Calculated properties

Si2 Zr1 (Cmcm), vacancy-assisted Cr migration, on Zr's site, paired with a Zr vacancy, axes c < a < b by optB86b-vdW on r2SCAN geometries → magnetic moment of Cr (in the lowest state) 1.65 μB
Ti5Si3 (P63/mcm), Cr migration by the interstitial mechanism by optB86b-vdW on r2SCAN geometries → magnetic moment of Cr (at the transition state) 0 μB
Al1 C1 Ti2 (P6$_{3}$/mmc), point defect $\mathrm{Cr_{i}}$ by DFT-r2SCAN → magnetic moment of Cr 3.15 μB, relaxation volume 11.3 Å³, shortest Cr-Al distance 2.38 Å, shortest Cr-Ti distance 2.61 Å
Re (P6$_{3}$/mmc), vacancy-assisted Cr migration, substitutional on the Re site, paired with V_Re by optB86b-vdW on r2SCAN geometries → magnetic moment of Cr (at the transition state) 0 μB
NbC (Fm-3m), Cr migration by the vacancy mechanism, on Nb's site, paired with a vacancy of Nb by PBEsol on r2SCAN geometries → magnetic moment of Cr (at the transition state) 0 μB
Ti2N (P42/mnm), Cr on Ti's site by RPBE on r2SCAN geometries → magnetic moment of Cr 1.29 μB
Al3 Ru2 (I4/mmm), vacancy-assisted Cr migration, substitutional on the Al site, paired with V_Al by optB86b-vdW on r2SCAN geometries → magnetic moment of Cr (at the transition state) 1.13 μB